Calculated properties

Crystal  Space group  Method  Remark  Result
Ag₃KSe₄Zr  P4̄3m, cubic  DFT-PBEsol  -  orientationally averaged effective hole mass (harmonic average) 0.641 m_0; GH 3.40 GPa; Hill-averaged Young's modulus 9.89 GPa; C11 54.10 GPa; C12 25.56 GPa
Ba₂BiNbO₆  C2/m, monoclinic  r²SCAN+rVV10  doubtful  orientationally averaged effective hole mass (harmonic average) 0.386 m_0
As₂LiO₆Ru  R3, rhombohedral  DFT-HSE06  not the ground state; doubtful  orientationally averaged effective hole mass (harmonic average) 5.025 m_0; maximum local spin moment 1.740 μ_B
BiNa₃S₄  I4̄3m, cubic  DFT-PBEsol  -  orientationally averaged effective hole mass (harmonic average) 0.918 m_0; C11 43.08 GPa; C12 14.99 GPa; C44 -3.70 GPa
Ag₃K₂RbSb₂  R3̄m, rhombohedral  DFT-r2SCAN  doubtful  orientationally averaged effective hole mass (harmonic average) 0.629 m_0
Cu₂I₄Zn  P4̄2m, tetragonal  LDA (VWN)  -  orientationally averaged effective hole mass (harmonic average) 0.541 m_0
Br₄K₂RbTl  P2/m, monoclinic  DFT-HSE06  doubtful  orientationally averaged effective hole mass (harmonic average) 1.752 m_0
MgS₂TeZn₂  P3m1, trigonal  DFT-PBEsol  -  orientationally averaged effective hole mass (harmonic average) 0.266 m_0; GH 24.12 GPa; Hill-averaged Young's modulus 63.67 GPa; C11 98.79 GPa; C12 42.46 GPa
Al₂AsB₄P₅  Cm, monoclinic  DFT-r2SCAN  -  orientationally averaged effective hole mass (harmonic average) 0.350 m_0; mixing enthalpy with respect to P3m1 AlB₂As₃ and P3m1 AlB₂P₃ -0.468 meV/atom
O₆SbScZn₂  R3, rhombohedral  DFT-PBEsol  -  orientationally averaged effective hole mass (harmonic average) 3.643 m_0; GH 77.47 GPa; Hill-averaged Young's modulus 203.5 GPa; C11 310.1 GPa; C12 147.9 GPa
AsB₂Ga₄N₄P  Cm, monoclinic  DFT-PBEsol  -  orientationally averaged effective hole mass (harmonic average) 0.297 m_0; GH 104.8 GPa; Hill-averaged Young's modulus 260.0 GPa; highest Γ-point phonon frequency of the simulation cell 838.2 cm-1; mixing enthalpy with respect to Imm2 Ga₂BN₂P and Imm2 Ga₂BN₂As 1.559 meV/atom; isotropic Poisson ratio (VRH) 0.241
Ag₂CdGeS₂Te₂  C2, monoclinic  DFT (LDA)  doubtful: the gap is so narrow that the bands may be inverted  orientationally averaged effective hole mass (harmonic average) 0.781 m_0
GeInO₃  P3̄1m, trigonal  DFT-r2SCAN  -  orientationally averaged effective hole mass (harmonic average) 0.846 m_0
BeCd2Hg2Te5  P1  DFT-HSE06  -  orientationally averaged effective hole mass (harmonic average) 0.194 m_0; mixing enthalpy with respect to I4̄ BeCd₄Te₅ and I4̄ BeHg₄Te₅ 1.573 meV/atom
BiGe₂SbSe₅  Cm, monoclinic  DFT-r2SCAN  doubtful: the gap is so narrow that the bands may be inverted  orientationally averaged effective hole mass (harmonic average) 0.234 m_0
LiAlSe2  I4/mcm  optB88-vdW  -  orientationally averaged effective hole mass (harmonic average) 0.726 m_0